First-principles data

the reaction SiCl3* → SiCl2* + Cl* on Ir(111) by r2SCAN+rVV10//rev-vdW-DF2 (remark: not checked against measurements) -> energy change of the surface reaction, each species adsorbed on its own -0.62 eV
the reaction Ta(CH3)(NH2)Cl2* → Ta(CH3)(NH)Cl2* + H* on N-terminated ε-TaN(10-11) by RPBE//rev-vdW-DF2 (remark: this method puts whole depositions too far uphill) -> energy change of the surface reaction, each species adsorbed on its own -1.46 eV
elementary step WOI* + * → WO* + I* on tetragonal WSi₂(112) with Si termination by r2SCAN+rVV10//rev-vdW-DF2 (remark: this method puts whole depositions too far uphill) -> energy change of the surface reaction, each species adsorbed on its own 0.28 eV
reaction NH₃* + O* → NH₂* + OH* on the Ru(0001) surface by r2SCAN+rVV10//rev-vdW-DF2 (remark: not checked against measurements) -> energy change of the surface reaction, each species adsorbed on its own 0.57 eV
decomposition step of surface-bound cyclic CCHCH(O)CH₂CH₂CH to cyclic CCCH₂CH₂CH(O)CH plus adsorbed H on W(110) by optB88-vdW//rev-vdW-DF2 (remark: not checked against measurements) -> energy change of the surface reaction, each species adsorbed on its own -0.86 eV
CH₂CHCHC(a) → CHCHCHC(a) + H(a) on the Al-terminated (100) face of RuAl by r2SCAN+rVV10//rev-vdW-DF2 (remark: not checked against measurements) -> energy change of the surface reaction, each species adsorbed on its own 0.64 eV
C₂H₅(a) → CH₃(a) + CH₂(a), NiSi(111), Ni/Si termination by rev-vdW-DF2 (remark: not checked against measurements) -> energy change of the surface reaction, each species adsorbed on its own -0.32 eV
Cu2O(100) with 5.6 bridging OH per nm² (a model of copper's native oxide), reaction Hf(MeCp)2Me(OMe) → Hf(MeCp)2(OMe)* + Me* (Hf(MeCp)2Me(OMe) = methoxo(methyl)bis(methylcyclopentadienyl)hafnium), 1.43 nm² cell by rev-vdW-DF2//r2SCAN+rVV10 (remark: not checked against measurements) -> reaction energy before product desorption, relative to the separated reactants -1.17 eV
clean Si(001)-(2×1) with one Sn substituted at the closest like top-layer site that is not bonded to the reaction site, reaction PH3(g) → PH2* + H* (dissociative adsorption) at the two atoms of one dimer (bare Si and bare Si), 2.36 nm² cell by rev-vdW-DF2//r2SCAN+rVV10 (remark: not checked against measurements) -> reaction energy with the separated reactants as the zero of energy, to the product -2.09 eV
Si(100)-(2×1), with one Cl on each dimer atom, etch step (*Si)2(*SiCl)SiCl + Cl(g) → (*Si)(*SiCl)SiCl2 + *Si• (Cl• breaking the Si-Si back bond), 1.18 nm² cell by r2SCAN+rVV10 (remark: not checked against measurements; its electronic state is in doubt; other bonds change too; without the halogen atom's spin-orbit coupling) -> reaction energy with the separated reactants as the zero of energy -1.44 eV
a-SiO₂ with a Si-CH₃ coverage of 4.1 nm⁻², reaction Ru(tmm)(CO)3 → Ru(tmm)(CO)2* + CO (Ru(tmm)(CO)3 = tricarbonyl(trimethylenemethane)ruthenium), 1.45 nm² cell by HSE06-D3(BJ)//r2SCAN+rVV10 (remark: not checked against measurements; may include the release of crowding strain; one patch of a glass that a learned potential made; the slab may have a lower form) -> reaction energy before product desorption, relative to the separated reactants 0.80 eV, reaction energy including product desorption, relative to the separated reactants 1.06 eV, E_des of the gaseous product 0.26 eV
Cl-terminated Si(001)-(2×1), reaction H2(g) + Cl* → H* + HCl(g) (exchange with a surface group; the two bonds swap partners) at a surface Ge atom next to Si, 2.36 nm² cell by r2SCAN+rVV10 (remark: not checked against measurements; other bonds change too) -> E_rxn (separated products vs. separated reactants) 0.54 eV, product-complex energy relative to the separated reactants (products adsorbed, not yet desorbed) 0.40 eV, desorption energy of the gas-phase product 0.15 eV
amorphous Zn2SiO4, reaction Zn-O + H2O → Zn-OH + H-O of one molecule with one Zn-O bond, at one 1.88 Å bond picked for a low transition state, with the attacked Zn bonded to 5 O, and the leaving O to 1 Si and 1 Zn at an angle of 145° to the bond by rev-vdW-DF2 on r2SCAN+rVV10 geometries (remark: the same calculation in r2SCAN+rVV10 missed its lab check on reaction energies; a learned potential made the glass; other bonds change too; the search is unsure in glasses with a metal; the molecule falls apart with no barrier; includes a lasting rearrangement of the glass; includes a settling of the glass itself) -> energy of reaction from the separated gas molecule and glass, negative when energetically favored -1.20 eV
CCHCHCHCCHC* → CHCCHCHCHC* + C* on Rh(211) by r2SCAN+rVV10//rev-vdW-DF2 (remark: not checked against measurements; the slab's lower magnetic state isn't used) -> energy change of the surface reaction, each species adsorbed on its own -0.63 eV
the reaction BHI* → BI* + H* on Mo(321) by r2SCAN+rVV10//rev-vdW-DF2 (remark: not checked against measurements) -> energy change of the surface reaction, each species adsorbed on its own -0.18 eV
TiN(111), with a full layer of F in the places of the next N, reaction Mo(CO)6 → Mo(CO)5* + CO, 0.93 nm² cell by r2SCAN+rVV10 (remark: not checked against measurements) -> reaction energy before product desorption, relative to the separated reactants 0.73 eV, reaction energy including product desorption, relative to the separated reactants 0.91 eV, E_des of the gaseous product 0.18 eV
SiClF(a) → SiF(a) + Cl(a) on the Si-terminated (111) face of CoSi₂ by r2SCAN+rVV10//rev-vdW-DF2 (remark: not checked against measurements) -> energy change of the surface reaction, each species adsorbed on its own -0.16 eV
amorphous TiO₂ surface with an OH density of 4.1 nm⁻², reaction SiMe3(NMe2) → SiMe3* + NMe2* (SiMe3(NMe2) = (dimethylamino)trimethylsilane), 1.46 nm² cell by ωB97M-V//r2SCAN+rVV10 (remark: not checked against measurements; one patch of a glass that a learned potential made) -> reaction energy from the separated reactants to the adsorbed products, with the surface annealed -1.28 eV
a-Si₃N₄ surface bearing 4.3 NH₂ groups and 4.3 NH groups per nm², reaction N-H* + SiMe2(tBu)(NMe2) → N-SiMe2(tBu)* + HNMe2 (SiMe2(tBu)(NMe2) = (tert-butyl)(dimethylamino)dimethylsilane), 1.16 nm² cell by HSE06-D3(BJ)//r2SCAN+rVV10 (remark: not checked against measurements; its edge-sharing tetrahedra may be unusually reactive; one patch of a glass that a learned potential made; the slab has a lower form) -> reaction energy before product desorption, relative to the separated reactants -1.10 eV, reaction energy including product desorption, relative to the separated reactants -0.73 eV, E_des of the gaseous product 0.37 eV
dissociation of adsorbed Mo(CO)₄ into adsorbed Mo(CO)₃ and CO on Si-terminated hexagonal MoSi₂(101̄1) by RPBE//rev-vdW-DF2 (remark: this method puts whole depositions too far uphill) -> energy change of the surface reaction, each species adsorbed on its own -1.11 eV
the reaction CH2OH* → CH2* + OH* on Al-terminated θ-CuAl2(001) by RPBE//rev-vdW-DF2 (remark: not checked against measurements) -> energy change of the surface reaction, each species adsorbed on its own -1.91 eV
surface step ScI₃* + AlCl₂* → AlCl₂I* + ScI₂* on the Al/Sc-terminated (111) face of Al₃Sc by rev-vdW-DF2 (remark: this method puts whole depositions too far uphill) -> energy change of the surface reaction, each species adsorbed on its own 0.78 eV
amorphous InGaZnO4 with 6.9 OH per nm², reaction [C6H5N]H* + Hf(NMe2)4 → [C6H5N]Hf(NMe2)3* + HNMe2 (Hf(NMe2)4 = tetrakis(dimethylamido)hafnium) at a full inhibitor layer of aniline (bound by aniline + OH* → C6H6N* + H2O; 4.3 per nm²), 1.16 nm² cell by optB88-vdW//r2SCAN+rVV10 (remark: not checked against measurements; one patch of a glass that a learned potential made; the slab has a lower form) -> reaction energy including product desorption, relative to the separated reactants 1.90 eV
bare Cu(111) slab, reaction EtI → I* + C2H5* (EtI = iodoethane), 0.88 nm² cell by optB88-vdW//r2SCAN+rVV10 (remark: not checked against measurements) -> reaction energy before product desorption, relative to the separated reactants -1.28 eV
elementary step Rh(CH₃C(O)CC(CH₃)O)* ⟶ Rh* + CH₃C(O)CC(CH₃)O* on Al/Rh-terminated RhAl(110) by RPBE//rev-vdW-DF2 (remark: this method puts whole depositions too far uphill) -> energy change of the surface reaction, each species adsorbed on its own -0.11 eV
Ge(001)-(2×1), bare except at the reaction site, reaction CH3* + H* → CH4(g) (recombinative desorption) at the two atoms of one dimer (Ge-CH3 and Ge-H), 2.56 nm² cell by RPBE//r2SCAN+rVV10 (remark: not checked against measurements) -> reaction energy to the separated products 0.21 eV, surface reaction energy excluding product desorption 0.52 eV, desorption energy of the gas-phase product -0.32 eV
the reaction Rh(CH2CHCH2)* → Rh(CH2CHCH)* + H* on Si-terminated MnP-type RhSi(011) (axes b < a < c) by RPBE//rev-vdW-DF2 (remark: this method puts whole depositions too far uphill) -> energy change of the surface reaction, each species adsorbed on its own 0.83 eV
aminated m-HfO₂(001) with 3.8 bridging NH₂ and 3.8 bridging OH per nm², etch step *Hf + *NH2 + HBr(g) → *Hf-Br + NH3(g) (HBr turning NH2 into NH3), 1.06 nm² cell by rev-vdW-DF2//r2SCAN+rVV10 (remark: not checked against measurements; the surface is metastable, as it has a lower form) -> reaction energy at infinite separation of both reactants and products -0.26 eV, ΔE (separated reactants → separated products, best site) -0.47 eV, final-state energy before desorption, relative to the separated reactants -1.31 eV
reaction Co(CH3CH(CH2)NC(CH3)NCH(CH3)CH3)(iPr-amd)* → Co(iPr-amd)* + CH3CH(CH2)NC(CH3)NCH(CH3)CH3* on Al/Co-terminated CoAl(110), iPr-amd: N,N'-diisopropylacetamidinate by RPBE//rev-vdW-DF2 (remark: this method puts whole depositions too far uphill; the program warned about an electronic state) -> energy change of the surface reaction, each species adsorbed on its own -1.05 eV
CH₂-bridged OSG (SiCOH) with CH₂ at 25% of the bridging sites (modeled as Si₃₂C₁₆O₄₈H₃₂), reaction Si-O + H2O → Si-OH + H-O of one molecule with one Si-O bond, mean over 3 typical bonds by rev-vdW-DF2 on r2SCAN+rVV10 geometries (remark: the same calculation in r2SCAN+rVV10 missed its lab check on reaction energies; the glass is a bond-switching model) -> energy of reaction from the separated gas molecule and glass, negative when energetically favored 0.78 eV
AlH(CH₃)₂Br(a) → Al(CH₃)₂Br(a) + H(a) on the Al-terminated (110) face of Al₃Ta by optB88-vdW//rev-vdW-DF2 (remark: this method puts whole depositions too far uphill) -> energy change of the surface reaction, each species adsorbed on its own 0.19 eV
adsorbed TiBr₄ + adsorbed Al → adsorbed TiBr₃ + adsorbed AlBr on Al-terminated Al₃Ti(110) by r2SCAN+rVV10//rev-vdW-DF2 (remark: this method puts whole depositions too far uphill; may include the slab's own magnetism; the program warned about an electronic state) -> energy change of the surface reaction, each species adsorbed on its own -0.15 eV